DFT results

compound & symmetry & method & hole conductivity effective mass (directional harmonic mean) [m₀] \\
\hline
Cs$_{2}$Li$_{2}$Cd$_{2}$Se$_{3}$S & C2, No. 5 & DFT (r2SCAN) & 0.774 \\